Simulation summary

Formula & Symmetry & Case & Functional & Result \\
\hline
ordered HgS0.5Te0.5 & R3m, #160 & antimony-for-tellurium substitution, 1 in every 7 substituted & GGA-PBEsol & lattice parameter along the a axis 4.359 Å; lattice constant c 21.73 Å; mean dopant–neighbour distance over the 4 closest atoms 2.700 Å; volume change per atom -0.440 % \\
N5Nb3Ti2 & P-6m2, #187 & hafnium-for-titanium substitution, 16.7% Hf doping & DFT-LDA & lattice parameter along the a axis 2.908 Å; lattice constant c 13.90 Å; mean dopant–neighbour distance over the 6 closest atoms 2.197 Å; volume change per atom 1.340 % \\